Simulation summary

Crystal & Space group & Case & Method & Remark & Workfunction [eV] & observed \\
\hline
beta-Sn & I41/amd & (001) surface, 6.3 Å film & r2SCAN+rVV10 & doubtful & 4.21 & Sn (I41/amd): work function = 4.39 eV (mean of literature values) \\